First-principles data

crystal, case, theory, remark, "most negative segregation energy among the sites, from the most stable site in bulk Rh (negative = attractive) [eV]"
Mo-decorated Σ11 (113)[1-10] STGB of FCC Rh, segregant areal density 1.19 nm^-2, DFT-PBEsol, the same calculation in r2SCAN missed its lab check; the solute's site lies off the boundary plane, -0.01